First-principles data

tetragonal Fe₄Co₄Ni₅ intermetallic (I4/m), (100) facet, 4.5 Å thick layer
functional: PBEsol
average nearest-neighbour interatomic distance: 2.373 angstrom
slab thickness between the outermost nuclei: 4.030 angstrom
shortest interatomic distance: 2.319 angstrom

tetragonal NiZrGeAs (P4/nmm), (100) facet, 3.7 Å thick layer
functional: r2SCAN
average nearest-neighbour interatomic distance: 2.404 angstrom
slab thickness between the outermost nuclei: 2.933 angstrom
shortest interatomic distance: 2.304 angstrom

orthorhombic scandium palladium phosphide (ScPdP) (Pnma), (001) facet, 3.7 Å thick layer
functional: r2SCAN
average nearest-neighbour interatomic distance: 2.472 angstrom
slab thickness between the outermost nuclei: 2.687 angstrom
shortest interatomic distance: 2.461 angstrom

m-ZrO₂, (001) facet, 7.8 Å thick layer
functional: PBEsol
average nearest-neighbour interatomic distance: 1.997 angstrom
slab thickness between the outermost nuclei: 7.200 angstrom
shortest interatomic distance: 1.972 angstrom

NiSbO2 (C2221), (001) surface, 9.8 Å film
functional: PBEsol
average nearest-neighbour interatomic distance: 1.913 angstrom
slab thickness between the outermost nuclei: 9.243 angstrom
shortest interatomic distance: 1.782 angstrom

rhombohedral Al₅PSb₄ (R3m), (11-20) facet, 8.5 Å thick layer
functional: HSE06
average nearest-neighbour interatomic distance: 2.559 angstrom
slab thickness between the outermost nuclei: 7.200 angstrom
shortest interatomic distance: 2.317 angstrom

hexagonal Sc₂SbSe (P-6m2), (11-20) facet, 9.8 Å thick layer
functional: r2SCAN
average nearest-neighbour interatomic distance: 2.751 angstrom
slab thickness between the outermost nuclei: 8.565 angstrom
shortest interatomic distance: 2.665 angstrom

TaNb4 (I4/m), (001) surface, 9.8 Å film
functional: r2SCAN
average nearest-neighbour interatomic distance: 2.767 angstrom
slab thickness between the outermost nuclei: 7.920 angstrom
shortest interatomic distance: 2.725 angstrom

trigonal cesium lithium titanium fluoride (CsLiTiF₆) (P312), (11-20) facet, 10.6 Å thick layer
functional: HSE06
average nearest-neighbour interatomic distance: 1.941 angstrom
slab thickness between the outermost nuclei: 11.37 angstrom
shortest interatomic distance: 1.697 angstrom

tetragonal neodymium rhodium germanide (NdRh₂Ge₂) (I4/mmm), (100) facet, 4.1 Å thick layer
functional: PBEsol
average nearest-neighbour interatomic distance: 2.494 angstrom
slab thickness between the outermost nuclei: 2.580 angstrom
shortest interatomic distance: 2.389 angstrom

tetragonal Mn₄FePtNi₄ intermetallic (P4/m), (110) facet, 9.4 Å thick layer
functional: PBEsol
average nearest-neighbour interatomic distance: 2.440 angstrom
slab thickness between the outermost nuclei: 8.405 angstrom
shortest interatomic distance: 2.321 angstrom

orthorhombic strontium gold tin selenide (SrAu₂SnSe₄) (I222), (010) facet, 11.8 Å thick layer
functional: PBEsol
average nearest-neighbour interatomic distance: 2.555 angstrom
slab thickness between the outermost nuclei: 10.98 angstrom
shortest interatomic distance: 2.434 angstrom

trigonal lithium barium calcium phosphide (Li₂BaCaP₂) (P-3m1), (11-20) facet, 8.8 Å thick layer
functional: HSE06
average nearest-neighbour interatomic distance: 2.663 angstrom
slab thickness between the outermost nuclei: 7.008 angstrom
shortest interatomic distance: 2.450 angstrom

tetragonal MgScNi intermetallic (P4/mmm), (110) facet, 9.0 Å thick layer
functional: r2SCAN
average nearest-neighbour interatomic distance: 2.637 angstrom
slab thickness between the outermost nuclei: 6.961 angstrom
shortest interatomic distance: 2.448 angstrom

trigonal indium aluminum arsenide (In₃AlAs₄) (P3m1), (11-20) facet, 6.3 Å thick layer
functional: HSE06
average nearest-neighbour interatomic distance: 2.555 angstrom
slab thickness between the outermost nuclei: 4.809 angstrom
shortest interatomic distance: 2.413 angstrom

rhombohedral CdSnAsSb (R3m), (11-20) facet, 6.7 Å thick layer
functional: r2SCAN
average nearest-neighbour interatomic distance: 2.640 angstrom
slab thickness between the outermost nuclei: 4.971 angstrom
shortest interatomic distance: 2.518 angstrom

CsCuAs (C2/m), (010) surface, 6.2 Å film
functional: r2SCAN
average nearest-neighbour interatomic distance: 2.685 angstrom
slab thickness between the outermost nuclei: 5.204 angstrom
shortest interatomic distance: 2.254 angstrom

barium titanium selenide (Ba₂TiSe₄), (100) slab, ~7 Å thick, indexed on the ordered crystal's axes, outermost Se replaced by S
functional: PBEsol
average nearest-neighbour interatomic distance: 2.691 angstrom
geometric thickness (center to center of the outermost atoms): 5.035 angstrom
minimum distance d_min from a substitution site to any atom in the rest of the slab: 2.440 angstrom

hexagonal francium lutetium sulfide (FrLuS₂) (P6₃/mmc), (11-20) facet, 6.0 Å thick layer
functional: HSE06
average nearest-neighbour interatomic distance: 2.806 angstrom
slab thickness between the outermost nuclei: 5.509 angstrom
shortest interatomic distance: 2.536 angstrom

monoclinic magnesium lead selenide (MgPb₄Se₅) (C2/m), (100) facet, 18.3 Å thick layer
functional: HSE06
average nearest-neighbour interatomic distance: 2.809 angstrom
slab thickness between the outermost nuclei: 16.71 angstrom
shortest interatomic distance: 2.572 angstrom

Hg2Zn3S4Se (Cm), (010) surface, 3.9 Å film
functional: HSE06
average nearest-neighbour interatomic distance: 2.319 angstrom
slab thickness between the outermost nuclei: 2.648 angstrom
shortest interatomic distance: 2.256 angstrom

orthorhombic YZr₂Ga intermetallic (Cmcm), (010) facet, 10.3 Å thick layer
functional: r2SCAN
average nearest-neighbour interatomic distance: 2.998 angstrom
slab thickness between the outermost nuclei: 7.826 angstrom
shortest interatomic distance: 2.945 angstrom

PdCu2Sn4 (R-3m), (10-11) surface, 7.3 Å film
functional: r2SCAN
average nearest-neighbour interatomic distance: 2.638 angstrom
slab thickness between the outermost nuclei: 5.613 angstrom
shortest interatomic distance: 2.572 angstrom

orthorhombic holmium nickel germanide (HoNiGe₂) (Cmcm), (001) facet, 4.1 Å thick layer
functional: PBEsol
average nearest-neighbour interatomic distance: 2.499 angstrom
slab thickness between the outermost nuclei: 2.242 angstrom
shortest interatomic distance: 2.338 angstrom